Calculated properties

compound  system  theory  bond length from Mo to the ligand's alcohol O [Å]  shortest Mo–O bond distance to the ligand's carboxyl O [Å]  d_max(Mo–O_carboxyl) [Å]  Mo–O bond length for the oxo ligand [Å]  bond length R(Mo–OH) [Å]
[MoO2(C4H3O5)(OH)]²⁻ in aqueous solution  distorted octahedral, singlet, ligand bound by 1 alcohol O and 2 carboxyl O; ligand, in any protonation state: L-malate  B3LYP-D4/C-PCM with no outer waters  1.943  2.281  2.287  1.723  1.936